Q: What does r2SCAN on r2SCAN+rVV10 geometries give for a surface Ru atom (bonded to 9 Ru, and to C of the adsorbate; 1.2 Å below the adsorbate-free surface's top heavy atom; one of 2 alike) beside intact adsorbed MgCp2 on Ru(0001) with one hcp-bound O atom per four top-layer Ru atoms (2×2 periodicity) (θ = 0.99 nm⁻²) (remark: partly dissociated, with a bond stretched by over 18%)?
A: The ground-state q_Bader(Ru) is 0.03 e and the atoms-in-molecules (AIM) charge on Ru with the core vacancy present and its charge counted is -0.24 e.